reduced-density amorphous InGaZnO4 (ρ = 5.24 g cm⁻³), O atom (bonded to 1 In and 2 Ga; 3.87 Å from the defect) at an O vacancy holding two H (charge +2; as one H on metal and a hydroxyl; the missing O was bonded to 2 In and 2 Zn; nearest metals Zn at 1.9 Å, Zn at 2.0 Å, In at 2.3 Å, In at 2.7 Å and Ga at 3.5 Å)
functional: r²SCAN
remark: not checked against measurements; a learned potential made the glass; without the cell's charged background, about 0.2 eV higher per unit of positive charge; with the core hole its sign may differ
initial-state O 1s binding-energy shift (relative to its element's mean in the defect-free film): -0.10 eV
initial-state O 1s binding-energy shift (relative to the same atom without the defect): 0.12 eV